First-principles data

At the DFT-r2SCAN level, a Ga atom (bonded to 4 O; 3.39 Å from the defect) at an O vacancy holding one H (charge +1; as H on metal; the missing O was bonded to 3 Ga; nearest metals Ga at 1.7 Å, Ga at 2.3 Å, Ga at 2.5 Å, Ga at 2.9 Å and Ga at 3.3 Å) in amorphous Ga-Zn oxide (Ga:Zn = 5:1) (remark: not checked against measurements; a learned potential made the glass; without the cell's charged background, about 0.2 eV higher per unit of positive charge; with the core hole its sign may differ) shows a Ga 1s binding energy shift in the initial-state approximation, relative to the Ga mean in the pristine film of -0.01 eV and a defect-induced initial-state shift in the Ga 1s binding energy of the same atom of -0.04 eV.
According to DFT-r2SCAN, a Ga atom (with a share of the trapped electrons; neighbours O at 1.88, 1.93, 2.01 and 2.31 Å; nearest metal Ga at 2.45 Å; 2.81 Å from the defect) at an O vacancy holding one H (charge -1; as H on metal; the missing O was bonded to 2 In and 2 Ga; nearest metals Ga at 2.3 Å, In at 2.3 Å, Ga at 2.5 Å, In at 2.7 Å and Ga at 2.8 Å) in amorphous ternary oxide containing indium and gallium in a mole ratio of 1 to 1 (remark: not checked against measurements; a learned potential made the glass; it may ionize in a larger cell; metals trap two of the electrons, and in HSE06 such forms are almost never as stable as charge +1; without the cell's charged background, about 0.2 eV higher per unit of positive charge; with the core hole its sign may differ) has a Ga 1s binding energy shift in the initial-state approximation, relative to the Ga mean in the pristine film of -0.67 eV and a defect-induced initial-state shift in the Ga 1s binding energy of the same atom of -0.37 eV.
According to DFT-r2SCAN, a Ga atom (bonded to 4 O; 3.99 Å from the defect) at an O vacancy holding one H (charge -1; as H on metal; the missing O was bonded to 1 Ga and 3 Zn; nearest metals Ga at 1.7 Å, Zn at 1.8 Å, Zn at 2.3 Å, Zn at 2.6 Å and Zn at 3.1 Å) in amorphous Ga-Zn oxide (Ga:Zn = 1:5) (remark: not checked against measurements; a learned potential made the glass; it may ionize in a larger cell; metals trap two of the electrons, and in HSE06 such forms are almost never as stable as charge +1; without the cell's charged background, about 0.2 eV higher per unit of positive charge; with the core hole its sign may differ) has a Ga 1s binding energy shift in the initial-state approximation, relative to the Ga mean in the pristine film of 0.01 eV and a defect-induced initial-state shift in the Ga 1s binding energy of the same atom of 0.03 eV.
At the DFT-r2SCAN level, a Ga atom (neighbours O at 1.90, 1.90, 1.95, 1.95 and 1.96 Å; nearest metal Ga at 2.97 Å; 3.22 Å from the defect) at interstitial H (charge +1; as a hydroxyl; nearest metals Ga at 2.5 Å, Ga at 2.5 Å, Ga at 2.7 Å, Ga at 2.9 Å and Ga at 3.1 Å) in am-Ga₂O₃ (remark: not checked against measurements; a learned potential made the glass; without the cell's charged background, about 0.2 eV higher per unit of positive charge; with the core hole its sign may differ) shows a Ga 1s binding energy shift in the initial-state approximation, relative to the Ga mean in the pristine film of 0.25 eV and a defect-induced initial-state shift in the Ga 1s binding energy of the same atom of 0.44 eV.
At the DFT-r2SCAN level, a Ga atom (neighbours O at 1.85, 1.87 and 1.88 Å; H at 1.64 Å; nearest metal Zn at 3.07 Å; 1.64 Å from the defect) at an O vacancy holding one H (charge +1; as H on metal; the missing O was bonded to 1 Ga and 3 Zn; nearest metals Ga at 1.8 Å, Zn at 2.0 Å, Zn at 2.3 Å, Zn at 2.8 Å and Ga at 3.4 Å) in a-In–Ga–Zn–O with cation ratio In:Ga:Zn = 1:3:6 (remark: not checked against measurements; a learned potential made the glass; without the cell's charged background, about 0.2 eV higher per unit of positive charge; with the core hole its sign may differ) shows a Ga 1s binding energy shift in the initial-state approximation, relative to the Ga mean in the pristine film of 0.43 eV and a defect-induced initial-state shift in the Ga 1s binding energy of the same atom of 0.34 eV.
At the DFT-r2SCAN level, a Ga atom (bonded to 6 O; 3.89 Å from the defect) at interstitial H (charge -1; as H on metal; nearest metals Zn at 1.7 Å, Zn at 1.7 Å, Ga at 3.1 Å, Ga at 3.2 Å and Ga at 3.4 Å) in amorphous ternary oxide containing gallium and zinc in a mole ratio of 1 to 1 (remark: not checked against measurements; a learned potential made the glass; usually not the lowest form at this charge; without the cell's charged background, about 0.2 eV higher per unit of positive charge; with the core hole its sign may differ) shows a Ga 1s binding energy shift in the initial-state approximation, relative to the Ga mean in the pristine film of -0.09 eV and a defect-induced initial-state shift in the Ga 1s binding energy of the same atom of -0.13 eV.
At the DFT-r2SCAN level, a Ga atom (bonded to 5 O; 3.01 Å from the defect) at interstitial H (charge -1; as H on metal; nearest metals In at 1.8 Å, In at 1.9 Å, Ga at 2.6 Å, Ga at 3.0 Å and Ga at 3.1 Å) in amorphous In-Ga oxide (In:Ga = 1:2) (remark: not checked against measurements; a learned potential made the glass; usually not the lowest form at this charge; includes a lasting rearrangement of the glass; without the cell's charged background, about 0.2 eV higher per unit of positive charge; with the core hole its sign may differ) shows a Ga 1s binding energy shift in the initial-state approximation, relative to the Ga mean in the pristine film of 0.12 eV and a defect-induced initial-state shift in the Ga 1s binding energy of the same atom of -0.11 eV.
According to DFT-r2SCAN, a Ga atom (bonded to 6 O; 3.99 Å from the defect) at an O vacancy with one H 2.3 Å away (charge -1; as H on metal; the missing O was bonded to 1 In, 2 Ga and 1 Zn; the metals nearest to the vacant site are Ga at 1.6 Å, In at 1.7 Å, Ga at 2.5 Å, Zn at 2.6 Å and In at 3.7 Å) in amorphous In-Ga-Zn oxide (In:Ga:Zn = 1:2:1) (remark: not checked against measurements; a learned potential made the glass; metals trap two of the electrons, and in HSE06 such forms are almost never as stable as charge +1; without the cell's charged background, about 0.2 eV higher per unit of positive charge; with the core hole its sign may differ) has a Ga 1s binding energy shift in the initial-state approximation, relative to the Ga mean in the pristine film of -0.57 eV and a defect-induced initial-state shift in the Ga 1s binding energy of the same atom of -0.08 eV.
According to DFT-r2SCAN, a Ga atom (bonded to 4 O; 3.35 Å from the defect) at an O vacancy with one H 2.0 Å away (charge -1; as H on metal; the missing O was bonded to 1 In and 2 Ga; the metals nearest to the vacant site are Ga at 1.5 Å, In at 1.6 Å, Ga at 2.3 Å, Ga at 3.3 Å and Zn at 3.6 Å) in amorphous In-Ga-Zn oxide (In:Ga:Zn = 1:4:1) (remark: not checked against measurements; a learned potential made the glass; metals trap two of the electrons, and in HSE06 such forms are almost never as stable as charge +1; without the cell's charged background, about 0.2 eV higher per unit of positive charge; with the core hole its sign may differ) has a Ga 1s binding energy shift in the initial-state approximation, relative to the Ga mean in the pristine film of 0.19 eV and a defect-induced initial-state shift in the Ga 1s binding energy of the same atom of -0.11 eV.
According to DFT-r2SCAN, a Ga atom (bonded to 5 O; 3.78 Å from the defect) at interstitial H (charge +1; as a hydroxyl; nearest metals Ga at 2.4 Å, Zn at 2.6 Å, Zn at 2.7 Å, In at 2.7 Å and Ga at 3.0 Å) in a-In–Ga–Zn–O with cation ratio In:Ga:Zn = 2:1:3 (remark: not checked against measurements; a learned potential made the glass; without the cell's charged background, about 0.2 eV higher per unit of positive charge; with the core hole its sign may differ) has a Ga 1s binding energy shift in the initial-state approximation, relative to the Ga mean in the pristine film of -0.15 eV and a defect-induced initial-state shift in the Ga 1s binding energy of the same atom of -0.04 eV.
According to DFT-r2SCAN, a Ga atom (neighbours O at 1.86, 1.90 and 1.90 Å; H at 1.55 Å; nearest metal Ga at 2.77 Å; 1.55 Å from the defect) at interstitial H (charge -1; as H on metal; nearest metals Ga at 1.5 Å, Zn at 2.4 Å, Ga at 2.5 Å, Ga at 2.9 Å and Ga at 3.3 Å) in amorphous Ga-Zn oxide (Ga:Zn = 2:1) (remark: not checked against measurements; a learned potential made the glass; usually not the lowest form at this charge; without the cell's charged background, about 0.2 eV higher per unit of positive charge; with the core hole its sign may differ) has a Ga 1s binding energy shift in the initial-state approximation, relative to the Ga mean in the pristine film of 0.12 eV and a defect-induced initial-state shift in the Ga 1s binding energy of the same atom of 0.22 eV.
At the DFT-r2SCAN level, a Ga atom (bonded to 5 O; 3.97 Å from the defect) at interstitial H (charge -1; as H on metal; nearest metals Zn at 1.7 Å, Zn at 1.8 Å, In at 3.0 Å, Ga at 3.0 Å and In at 3.2 Å) in a-In–Ga–Zn–O with cation ratio In:Ga:Zn = 2:1:2 (remark: not checked against measurements; a learned potential made the glass; usually not the lowest form at this charge; without the cell's charged background, about 0.2 eV higher per unit of positive charge; with the core hole its sign may differ) shows a Ga 1s binding energy shift in the initial-state approximation, relative to the Ga mean in the pristine film of -0.18 eV and a defect-induced initial-state shift in the Ga 1s binding energy of the same atom of -0.03 eV.